Computed values

[DD-PBE0 on HSE06 geometries] carbon (Fd-3m, No. 227), Mo_C, charge 0, spin 1, about Td symmetry, nucleus: C with 4 C at 1.54 to 1.56 Å, 2.96 Å from the atom with the most spin, mean of 12 alike: isotropic ¹³C hyperfine coupling a = 0.02 MHz, axial ¹³C hyperfine coupling b (A∥ = a + 2b) = 0.68 MHz, net spin on the atom (in its Voronoi cell) = 0.003 electrons
[HSE06] 4H-SiC (P63mc), Rh on Si's site, 4H polytype, charge 0, spin 1/2, on the hexagonal site of Si, about Cs symmetry, nucleus: C with 3 Si at 1.86 to 1.89 Å and 1 Rh at 1.98 Å, 1.98 Å from the atom with the most spin: isotropic ¹³C hyperfine coupling a = 1.01 MHz, axial ¹³C hyperfine coupling b (A∥ = a + 2b) = 5.86 MHz, net spin on the atom (in its Voronoi cell) = 0.057 electrons, net s spin on the atom (in its PAW sphere) = 0.001 electrons, net p spin on the atom (in its PAW sphere) = 0.022 electrons
[PBEsol on HSE06 geometries] m-zirconia, C_O-Nb_Zr complex, charge 0, spin 1/2, on the O site with 4 Zr at a mean 2.21 Å, about C1 symmetry, nucleus: C with 1 Nb at 2.01 Å and 3 Zr at 2.27 to 2.38 Å, part of the defect and with the most spin (remark: this charge is never the stable one): isotropic ¹³C hyperfine coupling a = 32.8 MHz, axial ¹³C hyperfine coupling b (A∥ = a + 2b) = 50.8 MHz, net spin on the atom (in its Voronoi cell) = 0.625 electrons
[HSE06] beta-gallium oxide (C2/m, No. 12), C_O-Cl_O complex, charge 0, spin 1/2, on the O site with 3 Ga at a mean 1.91 Å and the O site with 4 Ga at a mean 2.01 Å, about Cs symmetry, nucleus: C with 4 Ga at 1.91 to 2.19 Å, part of the defect and with the most spin (remark: this charge is never the stable one): isotropic ¹³C hyperfine coupling a = 44.1 MHz, axial ¹³C hyperfine coupling b (A∥ = a + 2b) = 58.7 MHz, net spin on the atom (in its Voronoi cell) = 0.668 electrons, net s spin on the atom (in its PAW sphere) = 0.018 electrons, net p spin on the atom (in its PAW sphere) = 0.334 electrons
[HSE06] h-BN (P63/mmc), Al on B's site next to C on B's site, at the measured lattice, charge 0, spin 1/2, about C1 symmetry, nucleus: C with 3 N at 1.37 to 1.43 Å, part of the defect and with the most spin: isotropic ¹³C hyperfine coupling a = 129 MHz, axial ¹³C hyperfine coupling b (A∥ = a + 2b) = 64.3 MHz, net spin on the atom (in its Voronoi cell) = 0.535 electrons, net s spin on the atom (in its PAW sphere) = 0.029 electrons, net p spin on the atom (in its PAW sphere) = 0.332 electrons
[PBEsol on HSE06 geometries] wurtzite aluminum nitride (P6₃mc, No. 186), C_N-Sc_Al complex, charge 0, spin 1/2, about C3v symmetry, nucleus: C with 3 Al at 1.94 to 1.95 Å and 1 Sc at 2.12 Å, part of the defect and with the most spin: isotropic ¹³C hyperfine coupling a = 39.9 MHz, axial ¹³C hyperfine coupling b (A∥ = a + 2b) = 55.3 MHz, net spin on the atom (in its Voronoi cell) = 0.616 electrons